Calculated properties

Q: What does HISS give for the (010) surface of monoclinic Cd₅S₂Se₂Te (Cm) (slab thickness = 8.6 Å)?
A: The computed direct band gap is 2.718 eV.

Q: What does DFT (r2SCAN) give for rhombohedral potassium hexafluorophosphate (R3̄)?
A: The computed direct band gap is 8.597 eV.

Q: What does HISS give for the (010) surface of monoclinic AgSn₂As₃ (Cc) (slab thickness = 12.8 Å)?
A: The computed direct band gap is 0.567 eV.

Task: estimate the DFT (PBEsol) result for the (010) surface of Cs2LiSb (Cmcm) (8.7 Å film).
Answer: computed direct band gap 0.394 eV

Q: What does vdW-DF-cx give for the (100) surface of orthorhombic PbSnS₂ (Pmmn) (slab thickness = 4.1 Å)?
A: The computed direct band gap is 1.623 eV.

Task: estimate the hybrid DFT (HSE06) result for the (100) surface of tetragonal MgAg₂TiS₄ (I4̄) (slab thickness = 14.1 Å).
Answer: computed direct band gap 2.208 eV

Q: What does HISS give for the (001) surface of monoclinic ScSbO₄ (P2₁/c) (slab thickness = 10.5 Å)?
A: The computed direct band gap is 4.782 eV.

Task: estimate the hybrid DFT (HSE06) result for the (100) surface of tetragonal copper(I) oxide (P4₃2₁2) (slab thickness = 3.7 Å) (remark: doubtful: a label or description may not fit the structure that was computed).
Answer: computed direct band gap 1.598 eV
Measurements on bulk Cu2O (cuprite, Pn-3m) find a band gap of 2.2 eV.

Q: What does hybrid DFT (HSE06) give for monoclinic AuGaS₂ (Cc)?
A: The computed direct band gap is 2.819 eV.

Task: estimate the hybrid DFT (HSE06) result for the (110) surface of Fr2Se3 (Cmc21) (6.5 Å film).
Answer: computed direct band gap 2.382 eV

Q: What does DFT (PBEsol) give for the (110) surface of cubic SrAgBi (F4̄3m) (slab thickness = 5.0 Å)?
A: The computed direct band gap is 0.370 eV.

Q: What does HISS give for rhombohedral ordered MgSe₀.₅Te₀.₅ (R3̄m)?
A: The computed direct band gap is 2.515 eV.